Crystal & Space group & System & Theory & Remark & Result \\
\hline
bare Pt(111) & - & reaction Ru(dmbd)(CO)3 → C9H9O3Ru* + H* (by C-H scission; Ru(dmbd)(CO)3 = tricarbonyl(2,3-dimethylbutadiene)ruthenium), 1.07 nm² cell, gas at 10 Pa & transition-state theory on optB88-vdW//r2SCAN+rVV10 & r2SCAN+rVV10 missed its lab check on sticking probabilities; assumes that the H is carried off; its electronic state is in doubt; the adsorbed molecule has a nearly broken bond; with estimated vibrations & log10 of the net rate per site in s⁻¹ at 150 °C, for this reaction in the absence of competing ones 4.2; log10 of the net rate per site in s⁻¹ at 250 °C, for this reaction in the absence of competing ones 4.1; log10 of the net rate per site in s⁻¹ at 350 °C, for this reaction in the absence of competing ones 4.1; log10 of the net rate per site in s⁻¹ at 450 °C, for this reaction in the absence of competing ones 4.1 \\
gas-phase reaction Ru(CO)4(SMe2) → Ru(CO)3(SMe2) + CO & - & - & a collision-limit estimate on PBE0-D3(BJ) & not checked against measurements & upper-limit estimate of log10(k$_∞$ / s⁻¹) at T = 200 °C 3.8; upper-limit estimate of log10(k$_∞$ / s⁻¹) at T = 300 °C 6.3; upper-limit estimate of log10(k$_∞$ / s⁻¹) at T = 400 °C 8.0 \\
aqueous-phase deprotonation step [MoO$_2$(C$_6$H$_5$O$_2$)(OH)(H$_2$O)] → [MoO$_2$(C$_6$H$_4$O$_2$)(OH)(H$_2$O)]⁻ + H⁺ & - & ligand, in any protonation state: catecholate & ωB97M-V/C-PCM//B3LYP-D4 with no outer waters and a literature proton hydration energy & the same calculation in ωB97M-V/SMD missed its lab check & negative base-10 logarithm of the acid dissociation constant at 25 °C -2.7 \\
orthorhombic antipolar Hf$_{0.5}$Zr$_{0.5}$O$_2$ (space group No. 61, Pbca) containing gallium on 6.25% of its cation sites and charge-balancing oxygen vacancies on 1.56% of its O sites & - & epitaxial constraint: polar phase (001), biaxial strain +3%, orientation of lowest energy for this phase, 1 SQS, Hf$_{15}$Zr$_{15}$Ga$_2$O$_{63}$ & DFT-LDA & not checked against measurements & total energy minus that of the monoclinic film 84.8 meV per formula unit \\
gaseous FeO⁺ & - & sextet, cation of: iron monoxide & ωB97X-D3(BJ) & - & ZPE correction 0.053 eV; harmonic vibrational wavenumber 848 1/cm \\
amorphous HfO$_2$ film with TiN(001) top and bottom electrodes & - & added O atom (bonded to 1 Ti at 1.89 Å and 2 Hf at 2.00 to 2.05 Å; 1.7 Å into the amorphous HfO2 from the electrode's outer plane) at interstitial O (1.7 Å into the amorphous HfO2 from the electrode's outer plane) in a stack & LAK ΔSCF on r2SCAN geometries & atoms' shifts narrowly missed their lab check; one small model of the interface; the stack has a lower, rebuilt form; includes a wider rearrangement of the stack; atoms move off their sites; the shift's zero is unsure by a few tenths of an eV & O 1s XPS peak shift toward higher binding energy relative to the mean line of defect-free a-HfO$_2$ at 3–5.5 Å from the metal -0.96 eV \\
amorphous InGaZnO$_4$ & - & O atom (bonded to 1 In and 2 Ga; to 2 In and 2 Ga without the defect; 2.34 Å from the defect) at interstitial H (charge -1; as a hydroxyl; nearest metals Zn at 2.2 Å, Zn at 2.3 Å, Ga at 2.4 Å, In at 2.7 Å and In at 3.0 Å) & HSE06 on r2SCAN geometries & such values missed their lab check; a learned potential made the glass; it may ionize in a larger cell; metals trap two of the electrons, and in HSE06 such forms are almost never as stable as charge +1; includes a lasting rearrangement of the glass; the sign means little, as η is near 1 & ¹⁷O quadrupolar coupling constant C_Q 4.23 MHz \\
In-Zn-O in the amorphous phase (In:Zn at. ratio 2:1) & - & Zn atom (bonded to 5 O at 2.01 to 2.20 Å), defect-free, melt-quenched sample 2 & LAK on r2SCAN geometries & such values missed their lab check; a learned potential made the glass & ⁶⁷Zn NQCC (C_Q) -7.3 MHz \\
o-HfO$_2$ & Pca2$_1$ & vacancy–N complex (v$_{O}$–N$_{O}$), global-minimum configuration found for each charge state & HSE06 hybrid DFT & the supercell may bias an open shell's anisotropy; not checked against measurements & (+1/0) charge transition level above the VBM at -1.5% hydrostatic volume change 4.043 eV; (+1/0) charge transition level above the VBM at +1.5% hydrostatic volume change 4.074 eV; defect level E(+1/0) − E$_v$, (001) biaxial strain of -2% 4.034 eV; defect level E(+1/0) − E$_v$, uniaxially stressed along [100] to -1% strain 4.050 eV; defect level E(+1/0) − E$_v$, uniaxially stressed along [100] to +1% strain 4.067 eV \\
BN & F-43m & O on N's site, net spin 1 μB at charge 0 and 0 μB at charge -1 & r2SCAN meta-GGA & one charge is never the lowest (negative U); such barriers missed their lab check, and real ones can be far lower & classical electron trapping barrier from configuration-coordinate potential energy curves, defect charge 0 before capture 0.45 eV \\
CHNH$_2$(ads) → NH$_2$(ads) + CH(ads) on Ru(10-11) & - & - & optB88-vdW//rev-vdW-DF2 & not checked against measurements & ΔE$_r$ (each adsorbed species calculated separately) -1.24 eV \\
the gas-phase ion-pair formation e⁻ + HNEt2 → NHEt⁺ (rearranged) + C2H5⁻ + e⁻ & - & parent molecule: diethylamine & ωB97M-V//ωB97X-D3(BJ) & not checked against measurements & reaction threshold energy from thermochemistry at 0 K 8.97 eV \\
pristine TiN(100) & - & GaCl3 adsorbed, 1.16 nm² supercell & rev-vdW-DF2//r2SCAN+rVV10 & not checked against measurements; the adsorbed molecule has a nearly broken bond & molecular adsorption energy (negative if bound) -3.25 eV \\
adsorbed atomic H on clean monoclinic WO$_3$(001) & - & coverage of 0.92 × 10¹⁴ cm⁻² & r2SCAN+rVV10 & the gap nearly closes, so it's sensitive to the cell and method & net atoms-in-molecules (Bader) charge on the adsorbate 0.63 e; vacuum level shift upon adsorption -0.02 eV; modulus of the adsorbate's Hirshfeld-projected spin magnetic moment 0.00 μ_B \\
gas-phase reaction Hf(CH3)2Cp2 + Si(OH)(NH2)3 → Hf(OSi(NH2)3)(CH3)2Cp + CpH & - & second reactant: a molecular model of a silanol on nitride; surface modeled: silicon nitride & transition-state theory with Eckart tunneling on ωB97M-V//ωB97X-D3(BJ) & not checked against measurements; part of the path wasn't followed, so the barrier may be higher & log10 of the fraction of collisions leading to reaction at 100 °C (high-pressure limit) -15.3; log10 of the fraction of collisions leading to reaction at 200 °C (high-pressure limit) -13.7; log10 of the fraction of collisions leading to reaction at 300 °C (high-pressure limit) -12.6; log10 of the fraction of collisions leading to reaction at 400 °C (high-pressure limit) -11.8 \\
a-SiO$_2$ terminated by OH at an areal density of 4.1 nm⁻² & - & band of the rock of CH2 bonded to C and N (mixed with the rock of CH3 bonded to C; rock of CH3 bonded to N; the higher in wavenumber of 2 such; one mode per cell) at the reacting site after the step O-H* + Hf(NEtMe)4 → O-Hf(NEtMe)3* + HNEtMe, cell area 1.5 nm² & rev-vdW-DF2 & such values missed their lab check in r2SCAN+rVV10; one small patch, and a learned potential made the glass; the product may have lower forms & ω$_{harm}$ 1124 1/cm \\
reaction MoO$_2$Cl(OH)(g) → MoO$_2$(OH)(g) + Cl(g) & - & - & r2SCAN-D4//ωB97X-D3(BJ) & not checked against measurements & 0 K bond dissociation energy 4.44 eV \\
GB diffusion of O in the Σ5 (310)[001] symmetric tilt GB of fcc Cu & - & - & r2SCAN meta-GGA & this method missed its lab check & segregation energy relative to the most stable site in bulk Cu (negative = favourable) -1.06 eV \\
HN(CH$_3$)$_2$/Al$_3$Sc(111) with mixed Al/Sc termination & - & - & detailed balance with unit sticking on RPBE//rev-vdW-DF2 & the same calculation in rev-vdW-DF2 missed its lab check on binding energies & log10 k$_{des}$(200 °C) in s⁻¹ 12.3; log10 k$_{des}$(300 °C) in s⁻¹ 13.0; log10 k$_{des}$(400 °C) in s⁻¹ 13.5 \\
atomic H on the Al/Ir-terminated IrAl(110) surface & - & 2.0 H atoms/nm², most stable site & rev-vdW-DF2 & - & H vibrational frequency (lowest of three modes, frozen lattice) 230 1/cm; wavenumber ν̃ of the second highest of three localised hydrogen vibrations in a static lattice 514 1/cm; highest of the three vibrational frequencies of H (host atoms fixed) 2052 1/cm \\
2×1 reconstruction of the clean Si(001) surface & - & reaction SiH3CH3(g) → SiH2CH3* + H* (dissociative adsorption; SiH2CH3 goes to the Si atom and H to the Ga atom) at the two atoms of one dimer (bare Si and bare Ga), 2.36 nm² surface cell & HSE06-D3(BJ)//r2SCAN+rVV10 & r2SCAN+rVV10 missed its lab check on barriers; a lower path may exist & surface reaction barrier from the adsorbed reactant, E$_{act}$ 0.76 eV; TS energy vs. separated reactants 0.08 eV; reverse barrier height E$_b$,rev 1.55 eV; overall energy barrier (largest rise from any state to a later one) 0.76 eV \\
gas-phase reaction CH3CH(CH3)NCHCHNH → CH3CHNCHCHNH + CH3 & - & - & ωB97M(2)//PBE0-D3(BJ) & - & heat of reaction, ΔH, at 298 K 309.5 kJ mol⁻¹ \\
the gas-phase dissociation AlF3(OMe2) → AlF2(OMe2) + F & - & - & PBE0-D3(BJ)//ωB97X-D3(BJ) & not checked against measurements & 0 K bond dissociation energy 6.85 eV \\
amorphous In-Ga-Zn oxide (In:Ga:Zn = 1:3:2) & - & O atom (bonded to 1 In, 1 Ga and 1 Zn; 2.77 Å from the defect) at an O vacancy holding two H (charge +2; as one H on metal and a hydroxyl; the missing O was bonded to 2 Ga and 1 Zn; nearest metals Ga at 1.7 Å, Zn at 1.9 Å, Ga at 2.5 Å, Ga at 3.1 Å and In at 3.5 Å) & r2SCAN meta-GGA & such values missed their lab check; a learned potential made the glass & ¹⁷O quadrupolar coupling constant C_Q 3.71 MHz; quadrupolar asymmetry 0.41 \\